r2SCAN on HSE06 geometries predicts that the Mo-vacancy pair (Mo_{In}–V_{In}) in c-In2O3 (charge +1, spin 1/2, on the In site with 6 O at a mean 2.18 Å and the In site with 6 O at a mean 2.19 Å, about C1 symmetry, nucleus: Mo with 6 O at 1.75 to 2.20 Å, part of the defect, 5.45 Å from the atom with the most spin) (remark: transition-metal guests' couplings missed their lab check; this charge is never the stable one) has an isotropic ⁹⁵Mo hyperfine coupling a of 0.03 MHz and an axial ⁹⁵Mo hyperfine coupling b (A∥ = a + 2b) of -0.03 MHz.
ωB97X-D3(BJ) predicts that the homogeneous gas reaction in which SiH(CH3)3 and GeH4 swap ligands to yield SiH2(CH3)2 and GeH3CH3 has a Si-H distance (new bond in the first product) of 1.49 Å, a Si-H Mayer bond order (new bond in the first product) of 0.95, a Hirshfeld charge on the Si in the first product of 0.34 e, a Ge-C distance (new bond in the second product) of 1.95 Å, a Ge-C Mayer bond order (new bond in the second product) of 1.06 and a Hirshfeld charge on the Ge in the second product of 0.28 e.
LAK on r2SCAN geometries predicts that an O atom (bonded to 1 In and 3 Zn; 3.05 Å from the defect) at interstitial H (charge -1; as H on metal; nearest metals Zn at 1.6 Å, In at 2.0 Å, In at 2.7 Å, Zn at 2.7 Å and Zn at 2.8 Å) in amorphous indium zinc oxide with an atomic In:Zn ratio of 1:1 (remark: such values missed their lab check; a learned potential made the glass; usually not the lowest form at this charge; includes a lasting rearrangement of the glass) has a quadrupole coupling C_Q of ¹⁷O of -1.65 MHz.
ωB97M-V/SMD//B3LYP-D4 predicts that the attack of aqueous HF2⁻, accompanied by NH4⁺, that breaks the Ge–Ge bond of the Ge cluster model Ge(OH)3-GeH3 (microsolvated by 3 additional H2O, c(preassociated etchant) = 1 mol/L, associative path) (remark: this method missed its lab check) has a Gibbs energy of the product complex relative to the separated reactants (25 °C) of -11.7 kJ/mol.
HSE06 ΔSCF on r2SCAN+rVV10 geometries predicts that a C atom (in C9H17N2Zr; bonded to 3 H and N; 1.6 Å above the adsorbate-free surface's top heavy atom) of the adsorbed product of the step ZrCp(NMe2)3 → Zr(C5H5)(NMe2)2* + NMe2* on bare (-111) surface of monoclinic HfO2 (adsorbate coverage of 0.76 per nm²) (remark: its lab check passed, but had no case like this; the product may have lower forms) has a core-level C 1s binding energy (from the vacuum level of the adsorbate-free surface, calibrated to one measured line) of 291.12 eV.
r2SCAN gives gallium on the phosphorus sublattice at the P-core 30° Shockley partial dislocation in InP (F-43m, no. 216) (Burgers vector 1/6⟨112⟩, line along ⟨110⟩, glide plane (111), core structure: glide set, with its core atoms paired along the line, one defect per 16.7 Å of line) a distance from Ga to its nearest atom (in the bulk, charge 0) of 2.62 Å, a Löwdin charge of Ga (in the bulk, charge 0) of -0.33 e, a Hirshfeld moment of Ga (in the bulk, charge 0) of 0.50 μB and a relaxation volume (in the bulk, charge 0) of 8.8 Å³.
r2SCAN ΔSCF on HSE06+D3(BJ) geometries predicts that a Mo atom (bonded to 5 S at 2.38 to 2.40 Å and 1 Cl at 2.47 Å; bonded to the added Cl; 3.1 Å into the monolayer MoS2 from the interface) at Cl on S's site with added H (charge +1; spin moment 1 μB; 0.6 Å into the monolayer MoS2 from the interface) in a stack of HfO2 (amorphous) on MoS2 (monolayer) (remark: atoms' shifts narrowly missed their lab check; one small model of the interface; the mean of any spin-split line) has a core-level Mo 3d binding-energy shift (relative to the mean line inside the monolayer MoS2 without the defect) of 0.06 eV.
harmonic transition-state theory on RPBE//rev-vdW-DF2 predicts that loss of N(CH3)2 from Al(N(CH3)2)2(EtCp)* to give Al(N(CH3)2)(EtCp)* and N(CH3)2* on the mixed Al/Ru termination of RuAl(110) has a log10 of the reaction probability per collision from the gas (300 °C) of -9.8.
r2SCAN gives an O atom (bonded to 1 Ga and 2 Zn; 3.46 Å from the defect) at an O vacancy holding one H (charge +1; as H on metal; the missing O was bonded to 4 Zn; nearest metals Zn at 1.7 Å, Zn at 2.0 Å, Zn at 2.2 Å, Zn at 2.7 Å and Zn at 3.2 Å) in amorphous gallium zinc oxide with an atomic Ga:Zn ratio of 1:2 (remark: such values missed their lab check; a learned potential made the glass) a quadrupole coupling C_Q of ¹⁷O of 5.47 MHz and a field-gradient asymmetry η of 0.40.
LDA + Landauer transport predicts that Co at the Σ9 (114)[1-10] symmetric tilt grain boundary in fcc Ir (on Ir sites, solute coverage 3.19 atoms/nm²) (remark: the same calculation in r2SCAN missed its lab check on pure metals' clean boundaries; a lower structure may exist; the functionals differ widely on the added resistance; what a magnetic solute adds depends strongly on the functional; may not be converged) has a specific resistance added to the clean boundary's of 0.012 fΩ m², a specific resistance of 0.551 fΩ m², a mean electron reflection probability of 53.3 % and a Landauer conductance per area of 0.9676 ×10¹⁵ S/m².
r2SCAN gives an In atom (bonded to 6 O; to 5 O without the defect; 3.57 Å from the defect) at interstitial H (charge -1; as H on metal; nearest metals In at 1.9 Å, In at 2.0 Å, Zn at 2.3 Å, Zn at 2.8 Å and In at 3.2 Å) in amorphous In-Ga-Zn oxide (In:Ga:Zn = 3:1:2) (remark: such values missed their lab check, which had only other elements; a learned potential made the glass; usually not the lowest form at this charge) a quadrupole coupling C_Q of ¹¹⁵In of -358 MHz and a field-gradient asymmetry η of 0.69.
r2SCAN gives SiO2/Ge(001) interface with a nearby oxygen vacancy (0.5 Å into the amorphous SiO2 from interface 1, total charge 0, reaction: Si-Ge + H2 → Si-H + H-Ge) (remark: one path at one site in one model; an end point may not be fully relaxed; may include a change elsewhere in the stack; not checked against measurements) an energy of the final state relative to the neutral site alone and H2 in the gas of 0.24 eV.
TASK on r2SCAN geometries predicts that Tl-substituted 4H-SiC (P63mc, 6.25% of Si atoms replaced, dopant density 3.0×10²¹ cm⁻³) (ordered neutral h-site dopants, 4 C neighbors, undoped-host lattice (r2SCAN), site sym. 3m, w/o SOC) (remark: not checked against measurements; another form is close in energy, and other methods may prefer it; its carriers are neither clearly free nor bound; the valence band edge is ill-defined) has a theoretical mean energy of the majority-spin impurity band in the gap (above the valence band edge) of 0.27 eV, a theoretical bottom of the majority-spin impurity band in the gap (above the valence band edge) of -0.37 eV, a theoretical top of the majority-spin impurity band in the gap (above the valence band edge) of 0.65 eV, a filling of the majority-spin impurity band in the gap of 76 %, a share on Tl of the majority-spin impurity band in the gap of 20 % and a share on Tl's neighbors of the majority-spin impurity band in the gap of 53 %.
HSE06 on r2SCAN geometries predicts that an In atom (bonded to 6 O; 3.01 Å from the defect) at interstitial H (charge +1; as a hydroxyl; nearest metals Zn at 2.5 Å, In at 2.8 Å, In at 2.9 Å, In at 3.0 Å and In at 3.0 Å) in amorphous In-Ga-Zn oxide (In:Ga:Zn = 10:1:1) (remark: such values missed their lab check, which had only other elements; a learned potential made the glass; the structure isn't a minimum in HSE06; includes a lasting rearrangement of the glass) has a quadrupole coupling C_Q of ¹¹⁵In of -179 MHz.
DD-PBE0 on HSE06 geometries gives the B-B pair (B_{C}–B_{Si}) in 3C-SiC (3C polytype, charge +1, spin 1/2, about Cs symmetry, nucleus: B with 3 Si at 1.93 to 1.99 Å, part of the defect and with the most spin) (remark: probably depends on the cell's size) an isotropic ¹¹B hyperfine coupling a of 1.87 MHz, an axial ¹¹B hyperfine coupling b (A∥ = a + 2b) of 19.2 MHz, a quadrupole coupling eQVzz/h of ¹¹B of 5.05 MHz and a net spin on the atom (in its Voronoi cell) of 0.246 electrons.
PBE0-D3(BJ)//ωB97X-D3(BJ) gives the gas-phase abstraction Ni(Me-amd)2 + H → Ni(CH3NC(CH2)NCH3)(Me-amd) + H2 (Me-amd: N,N'-dimethylacetamidinate) (remark: the same calculation in ωB97M-V missed its lab check on transition metals' reaction enthalpies) a reaction enthalpy at 298 K of -28.4 kJ/mol.
rev-vdW-DF2 gives H diffusion into the Al-terminated θ-CuAl2(001) surface (1.4 × 10¹⁴ H atoms/cm², migration from the most favorable site no deeper than 2.15 Å to the most favorable one 2.15–5 Å deep) (remark: not checked against measurements) an overall barrier (without zero-point energy) of 0.24 eV, a zero-point correction to the barrier of -0.04 eV and a rate prefactor (300 °C) of 1.2e+13 s⁻¹.
PBEsol on r2SCAN+rVV10 geometries predicts that a free-standing (112) slab of tetragonal (P42/nmc) Hf0.5Zr0.5O2 with 8 cation layers (hkl relative to a 3.6 Å × 3.6 Å × 5.2 Å cell, alternating Hf and Zr cation planes, each surface covered with 1 NH3 per 37 Å² cell) (remark: not checked against measurements; it may have no barrier to the lower form; only metastable) has a surface energy (mean of both faces, relative to the crystal and free NH3 at 0 K) of 0.93 J/m2 and an energy relative to the bulk monoclinic (P21/c) phase and free NH3 at 0 K of 373.1 meV per cation.
optB86b-vdW on r2SCAN geometries predicts that diffusion of interstitial Ru in Ni3Si (Pm-3m, no. 221) (remark: not checked against measurements; a lower path may be missing) has a migration barrier (within the (001) plane) of 1.03 eV, a upper bound on the migration barrier (in all three dimensions) of 1.34 eV, a solution energy at the highest saddle (against bulk Ru) of 5.12 eV and a migration barrier as a true interstitial, never resting on a host atom's site of 1.25 eV.
HSE06 on r2SCAN geometries predicts that BAs (F-43m) with Be on 3.12% of the B sites (1.1×10²¹ cm⁻³) (periodic array of neutral dopants, at the undoped r2SCAN lattice, no spin-orbit coupling) (remark: not checked against measurements) has a band velocity relative to the undoped band's (corrected for the array's band folding, at the Fermi surface) of 1, a spectral weight kept by the unfolded band (at the Fermi surface) of 93 %, a share of the band on Be (at the Fermi surface) of 2.9 % and a share of the band on the replaced atom before doping (at the Fermi surface) of 1.4 %.
r2SCAN predicts that an O atom (bonded to 3 Ga at 1.82 to 1.97 Å) in non-crystalline Ga2O3 (sample 8, generated by quenching, no defect introduced) (remark: such values missed their lab check; a learned potential made the glass) has a quadrupole coupling C_Q of ¹⁷O of 5.69 MHz and a field-gradient asymmetry η of 0.66.
PBEsol ΔSCF on r2SCAN+rVV10 geometries gives a Cl atom (in Cl2Sb; bonded to Sb; one of 2 alike) of the adsorbed product of the step Si-H* + SbCl3 → Si-SbCl2* + HCl on Si(100)-(2×1), with one H on each dimer atom (coverage 0.85 per nm²) (remark: its lab check passed, but had no case like this; the product may have lower forms; less sure, as electrons probably drifted into a level that the hole pulls down) a core-level Cl 2p3/2 binding energy (from the vacuum level of the adsorbate-free surface, calibrated to one measured line) of 203.72 eV.
r2SCAN with HSE06 band edges predicts that Re replacing In (Re_{In}) in AlInP2 (P-4m2, no. 115) (best-case growth conditions for incorporation, μ_Re = -0.13 eV and μ_In = -0.1 eV with the elemental standard states as zero) (remark: not checked against measurements) has a formation energy with Fermi level at valence band top (charge +3) of 2.07 eV, a formation energy with Fermi level at valence band top (charge +2) of 1.54 eV, a formation energy with Fermi level at valence band top (charge +1) of 1.81 eV, a formation energy with Fermi level at valence band top (charge 0) of 2.65 eV, a formation energy with Fermi level at valence band top (charge -1) of 4.58 eV and a formation energy with Fermi level at valence band top (charge -2) of 7.11 eV.
r2SCAN+rVV10 on r2SCAN geometries predicts that the recoil ejection of AlF2 from the surface of reconstructed amorphous Al2O3 with F (outward-normal kick to the whole AlF2 group incl. shared ligands, 4 Al-O and 2 F-Al bonds to the surface, Al 2.99 Å below the highest atom, 1.11 nm² cell, 0 K) (remark: not checked against measurements; a learned potential made the glass) has a frozen-atom removal energy (to take neutral AlF2 far away with every atom frozen) of 13.39 eV.